First-principles data

## TaTiW2 in P4/mmm, superlattice period 1 + 1
r²SCAN results
remark: doubtful: two programs disagree under PBEsol
refractive index at 589 nm: 2.639
extinction coefficient at 589 nm: 2.586

## HfMn2Ta in P4/mmm
GGA-PBEsol results
remark: doubtful: two programs disagree under PBEsol
refractive index at 589 nm: 4.421
extinction coefficient at 589 nm: 3.798
extinction coefficient at 193 nm: 2.997

## Ge2STe in Pm
GGA-PBEsol results
remark: doubtful
refractive index at 589 nm: 4.539

## PdTa2 in P4/nmm
GGA-PBEsol results
remark: doubtful: two programs disagree under PBEsol
refractive index at 589 nm: 3.750
extinction coefficient at 193 nm: 2.777

## Cu3Sn in P63/mmc
r²SCAN results
remark: doubtful: two programs disagree under PBEsol
refractive index at 589 nm: 2.992
extinction coefficient at 589 nm: 3.959

## Zn2C in Fm-3m
HSE results
remark: doubtful: two programs disagree under PBEsol
refractive index at 589 nm: 3.475

## F2OTa in P4/mmm
r²SCAN results
refractive index at 589 nm: 0.107
refractive index at 193 nm: 1.268
extinction coefficient at 193 nm: 0.657

## CoNiTa4 in Cmme, superlattice period 1 + 1
GGA-PBEsol results
remark: doubtful: two programs disagree under PBEsol
refractive index at 589 nm: 3.546
extinction coefficient at 589 nm: 3.926
extinction coefficient at 193 nm: 2.631